Y/Ta co-doped tetragonal ZrO2 (P42/nmc) with 6.25% Y and 6.25% Ta on the cation sites, clamped to the polar phase's (001) plane at 0% biaxial strain, in its own lowest orientation, one quasi-random Zr28Y2Ta2O64 cell
functional: r2SCAN+rVV10
effective number of nearest neighbors of Y: 7.6
mean bond length at Y sites: 2.307 Å
effective number of nearest neighbors of Zr: 6.4
mean bond length at Zr sites: 2.145 Å
effective number of nearest neighbors of Ta: 4.9
mean bond length at Ta sites: 1.960 Å